Computed values

When Fe₂FrCl₆ in C2 is calculated with r2SCAN+U+rVV10, the net magnetic moment μ is 0.00 Bohr magnetons per atom.
We ran r²SCAN on Co₂Sr₄BaN₄ in P4/ncc and found that its net magnetic moment μ is 0.00 Bohr magnetons per atom.